DFT results

bare Pt(111) versus amorphous HfO2 with 6.7 OH per nm², initial uptake of tetrakis(dimethylamido)hafnium after the inhibitor acetylacetone (enol) (100 Pa; a full layer wherever it stays), precursor at 10 Pa / transition-state theory on rev-vdW-DF2//r2SCAN+rVV10 (no better than guessing on published processes) (remark: this method missed its lab check on sticking probabilities; first steps on ideal surfaces, not a film's selectivity; one patch of a glass that a learned potential made; the limits are for a further step that takes 1 s or no time; this approach missed its lab check on selectivity; uptake on HfO2 may be too low) / lower bound on the uptake rate on Pt(111) relative to that on HfO$_2$ at 150 °C, as log10: 14.4 / lower bound on the uptake rate on Pt(111) relative to that on HfO$_2$ at 250 °C, as log10: 11.8 / upper bound on log10 of the uptake-rate ratio, Pt(111) to HfO$_2$, at 150 °C: 20.6 / upper bound on log10 of the uptake-rate ratio, Pt(111) to HfO$_2$, at 250 °C: 19.5